Computed values

[a dielectric-dependent hybrid+SOC] KTaO3–PbHf0.5Sn0.5O3 heterointerface on a (001) BiInO3 substrate (remark: this method failed a lab check: barrier for electrons): conduction band discontinuity ΔE_c (positive if higher in the second layer) = 0.544 eV
[HSE06+SOC] Al0.875Ga0.125As0.9375P0.0625–AlAs heterointerface on a (001) AlAs substrate: conduction band discontinuity ΔE_c (positive if higher in the second layer) = -0.025 eV, valence band discontinuity ΔE_v (positive if higher in the first layer) = 0.057 eV, calculated energy gap of the first layer = 1.960 eV, calculated energy gap of the second layer = 1.992 eV
[HSE06+SOC] CdSeTe (62.5% Te)–Cd0.3125Mg0.6875S0.125Te0.875 heterointerface on a (110) CdTe substrate: conduction band discontinuity ΔE_c (positive if higher in the second layer) = 0.780 eV, valence band discontinuity ΔE_v (positive if higher in the first layer) = 0.287 eV, calculated energy gap of the first layer = 0.966 eV, calculated energy gap of the second layer = 2.033 eV
[HSE06+SOC] In0.625Al0.375As/In0.375Al0.625As0.5625Sb0.4375 on GaSb(001): conduction band discontinuity ΔE_c (positive if higher in the second layer) = 0.500 eV, valence band discontinuity ΔE_v (positive if higher in the first layer) = -0.167 eV, calculated energy gap of the first layer = 0.798 eV, calculated energy gap of the second layer = 1.132 eV
[HSE06+SOC] InAsSb (87.5% Sb)–InGaSb (93.75% In) heterointerface on a (001) InSb substrate (remark: a layer has next to no gap): conduction band discontinuity ΔE_c (positive if higher in the second layer) = 0.142 eV, valence band discontinuity ΔE_v (positive if higher in the first layer) = -0.021 eV, calculated energy gap of the first layer = -0.097 eV, calculated energy gap of the second layer = 0.025 eV
[HSE06+SOC] AlGaAs (81.25% Al)–InGaAs (43.75% In) heterointerface on a (001) GaAs substrate: conduction band discontinuity ΔE_c (positive if higher in the second layer) = -0.555 eV, valence band discontinuity ΔE_v (positive if higher in the first layer) = -0.628 eV, calculated energy gap of the first layer = 1.967 eV, calculated energy gap of the second layer = 0.784 eV
[a dielectric-dependent hybrid+SOC] Ca0.5Pb0.5Zr0.25Ge0.75O3–LaAl0.75Y0.25O3 heterointerface on a (001) LaAl0.75Y0.25O3 substrate (remark: this method failed a lab check: barrier for electrons): conduction band discontinuity ΔE_c (positive if higher in the second layer) = 1.809 eV
[HSE06+SOC] Al0.6875Ga0.3125Sb/AlAs0.1875Sb0.8125 on GaSb(001): conduction band discontinuity ΔE_c (positive if higher in the second layer) = -0.138 eV, valence band discontinuity ΔE_v (positive if higher in the first layer) = 0.243 eV, calculated energy gap of the first layer = 1.335 eV, calculated energy gap of the second layer = 1.441 eV